Simulation summary

Li1 Na1 Ra1 Sn1 Te4 (space group I-4) by M06-2X -> onset of strong absorption (10 per μm) 4.963 eV, reflectance at 589 nm 14.04 %, refractive index at 589 nm 2.199, extinction coefficient at 589 nm 0.000, refractive index at 193 nm 3.149, extinction coefficient at 193 nm 0.804
MgCd2HgS4 (space group I-42m), +1.6% uniaxial strain along [100], other dimensions held by PBE0-1/3 -> onset of strong absorption (10 per μm) 3.947 eV, reflectance at 589 nm 14.25 %, refractive index at 589 nm 2.212, extinction coefficient at 589 nm 0.000, refractive index at 193 nm 2.356, extinction coefficient at 193 nm 0.695
Al4 As2 N1 P1 (space group P-4m2) by HSE06 -> onset of strong absorption (10 per μm) 3.234 eV, reflectance at 589 nm 24.95 %, refractive index at 589 nm 2.995, extinction coefficient at 589 nm 0.055, refractive index at 193 nm 2.387, extinction coefficient at 193 nm 2.871
Ge1 O5 Pb1 Ti1 (space group C2/c), pressurized to 16 GPa by r²SCAN0 -> onset of strong absorption (10 per μm) 4.576 eV, reflectance at 589 nm 14.00 %, refractive index at 589 nm 2.196, extinction coefficient at 589 nm 0.000, refractive index at 193 nm 2.742, extinction coefficient at 193 nm 0.770